Simulation summary

At the r2SCAN+rVV10 level, a neutral Si vacancy (site 2 of 6) in ordered Sn$_{0.5}$Si$_{3}$Ge$_{2.5}$C (space group No. 1) (calculated in a cell of 28 atoms) shows a near-Fermi-level density of states (DOS, window half-width ≈ 0.4 eV) of 0.197 states/eV per atom.

According to MS1, NaLi$_{2}$AcP$_{2}$ (space group No. 164) has an enthalpy of formation of -0.98 eV/atom.

At the BEEF-vdW level, the (10$\bar{1}$1) Ru$_{4}$Ir surface (space group No. 166) (t$_{film}$ = 9.2 Å) (remark: doubtful: it includes the strain energy of another functional's geometry) shows a surface formation energy of 2.99 J m⁻².

According to r²SCAN, Te substituting for B (site 2 of 3) in hP12-WB2 (space group P63/mmc) (1 in 32) has a near-Fermi-level density of states (DOS, window half-width ≈ 0.4 eV) of 0.291 states/eV per atom.

At the GAM level, a W-on-Ta substitution in ordered Ta$_{0.5}$Nb$_{0.5}$NiAl$_{2}$ (space group No. 8) (sublattice concentration 1/4) shows a near-Fermi-level density of states (DOS, window half-width ≈ 0.4 eV) of 0.714 states/eV per atom.

At the HSE level, ordered Sc$_{0.2}$In$_{0.4}$Al$_{0.4}$N (space group No. 8) shows a calculated E$_{g}$ of 2.71 eV.

At the HSE level, a neutral Zr vacancy in ZrMoSeTe$_{3}$ (space group No. 156) (24-atom host supercell, chemical potentials taken from the elemental phases) (remark: doubtful: it includes the strain energy of another functional's geometry) shows a formation energy E$_{f}$ of 4.14 eV.

At the GGA-PBEsol level, AgInSn (space group No. 160) shows a mean atomic volume of 22.7 Å³ per atom.

At the r2SCAN+D3(BJ) level, the (0 1 0) La$_{2}$Cu$_{2}$O$_{5}$ surface (space group No. 55) (t$_{film}$ = 20.8 Å) shows a surface formation energy of 0.99 J m⁻².

According to SCAN, the (110) surface of SbPS4 (space group C2221) (5.4 Å film) has a CBM depth below vacuum of 3.61 eV.

According to AM05, a Co-on-Ru substitution in RuO$_{2}$ (space group No. 136) (doped with 12.5% cobalt) has a near-Fermi-level density of states (DOS, window half-width ≈ 0.4 eV) of 0.636 states/eV per atom.

At the BEEF-vdW level, SrAu$_{4}$In (space group No. 216) shows a bulk modulus B of 64 GPa.